barium aluminum tantalate (Ba$_{2}$AlTaO$_{6}$) (#225) was studied in DFT (LDA), where its volume equals 12.3 Å^3/atom.
Ti2Sn3S7Se3 (P3m1) (-1.5% uniaxial strain along [11-20]) was studied in PET-OMAD-S+D3(BJ) (machine-learned potential), where its E$_{strain}$ equals 1.641 meV/atom and its stress along the uniaxial loading direction (positive for tension) equals -1.770 GPa.
CuSiO3 (Pmma) was studied in rVV10 (remark: not the ground state; without LO-TO splitting), where its top zone-centre optical mode equals 1020 cm-1.
potassium orthotungstate (K$_{2}$WO$_{4}$) (#227) was studied in PET-MAD-S 1.6 (machine-learned potential), where its shear modulus (VRH average) equals 23.08 GPa, its E$_{Hill}$ equals 58.96 GPa, its elastic modulus C$_{11}$ equals 89.54 GPa, its elastic modulus C$_{12}$ equals 21.40 GPa, its elastic modulus C$_{44}$ equals 17.70 GPa and its Poisson's ratio from the Hill-averaged bulk and shear moduli equals 0.277.
MgLiTeI (#160) was studied in mTASK, where its calculated direct gap E$_{g}$,dir equals 5.730 eV.
Within DFT (r2SCAN), CoIr$_{2}$Ru$_{2}$ (#71) is found to have a magnetic moment per atom of 0.38 μ_B/atom.
RbCsTe (#129) (-1.5% biaxial strain in the (001) plane) was studied in DFT (PBEsol), where its volume equals 52.4 Å^3/atom.
Sn$_{4}$CoFe (#97) was studied in DFT (r2SCAN), where its density equals 8.592 g cm⁻³, its average nearest-neighbor distance ⟨d$_{NN}$⟩ equals 2.746 Å, its average distance d$_{avg}$ from Fe to the 10 nearest atoms equals 2.764 Å and its average distance d$_{avg}$ from Co to the 10 nearest atoms equals 2.764 Å.
MoVGe$_{4}$ (#12) was studied in r²SCAN+SOC, where its volume equals 14.8 Å^3/atom.
Bi$_{2}$BeCs$_{4}$ (#166) was studied in PET-OMat-S+D3(BJ) (machine-learned potential), where its shear modulus (VRH average) equals 5.16 GPa, its E$_{Hill}$ equals 13.20 GPa, its elastic modulus C$_{11}$ equals 17.15 GPa, its elastic modulus C$_{12}$ equals 6.67 GPa, its elastic modulus C$_{13}$ equals 3.82 GPa and its elastic modulus C$_{33}$ equals 27.55 GPa.
MgAgAuY (#216) was studied in WC, where its ΔH$_{f}$ equals -0.60 eV/atom.
InY$_{2}$P (#12) was studied in DFT (PBEsol), where its calculated band gap E$_{g}$ equals 0.00 eV.